{"compound": "monoclinic SiTeCl", "space_group": "C2/m", "method": "r²SCAN+rVV10 shifted to the HSE06 gap", "index of refraction along a at a wavelength of 589 nm": 2.10, "refractive index along c* at a wavelength of 589 nm": 2.44, "refractive index for 589 nm light polarised parallel to the b-axis": 2.78}
{"compound": "triclinic V3O5F", "space_group": "P-1", "method": "r²SCAN+U", "spin splitting between the valence band edges [eV]": 1.92, "conduction band edge splitting ΔE_c between spin channels [eV]": 1.08}
{"compound": "hexagonal Ca5CdPb3", "space_group": "P6_3/mcm", "method": "r2SCAN meta-GGA", "N(E_F) with SOC [per eV per atom]": 0.64}
{"compound": "tetragonal MoPt12Ga3", "space_group": "P4/mmm", "method": "r2SCAN meta-GGA", "Ga 4p orbital occupancy per atom": 2.1, "centre of gravity of the occupied Ga 4p states with respect to the Fermi energy [eV]": -5.04}
{"compound": "tetragonal AgAuIn", "space_group": "I4mm", "method": "r2SCAN meta-GGA", "stiffness matrix element C11 [GPa]": 87.7, "stiffness matrix element C12 [GPa]": 81.8, "stiffness matrix element C13 [GPa]": 83.8, "stiffness matrix element C33 [GPa]": 175, "stiffness matrix element C44 [GPa]": 26.4, "stiffness matrix element C66 [GPa]": 10.9}
{"compound": "La3MnCo8", "space_group": "R3m", "method": "r2SCAN meta-GGA", "N(E_F) [per eV per atom]": 0.77}
{"compound": "monoclinic Cu5Au6In", "space_group": "P2/m", "method": "r2SCAN meta-GGA", "formation enthalpy [eV atom⁻¹]": -0.07}
{"compound": "rhombohedral Li4Pd3Si", "space_group": "R32", "method": "r2SCAN meta-GGA", "palladium 4d density of states at the Fermi energy per eV per palladium atom": 0.20, "silicon 3p density of states at the Fermi energy per eV per silicon atom": 0.79}
{"compound": "AgPtTe4", "space_group": "P2/m", "method": "r²SCAN+rVV10", "stiffness matrix element C46 [GPa]": 12.1}
{"compound": "monoclinic Sn5S2Br6", "space_group": "C2/m", "method": "r²SCAN+rVV10", "m_e* [m₀]": 0.51}
{"compound": "orthorhombic Na3Ba7Pd2", "space_group": "Cmmm", "method": "r2SCAN meta-GGA", "Ba 5p orbital occupancy per atom": 6.0, "centre of gravity of the occupied Ba 5p states with respect to the Fermi energy [eV]": -14.64, "Pd 4d orbital occupancy per atom": 9.7, "centre of gravity of the occupied Pd 4d states with respect to the Fermi energy [eV]": -3.14}
{"compound": "Lu3AgO6", "space_group": "P-1", "method": "r²SCAN shifted to the HSE06 gap", "calculated absorption onset relative to the band gap [eV]": 0.35, "energy at which direct absorption first reaches 10 per micrometre [eV]": 2.84, "direct-transition absorption coefficient α(589 nm) [per μm]": 0.00, "ideal solar conversion efficiency of a 0.5 micron thick PV cell without phonon-assisted absorption [%]": 10.5}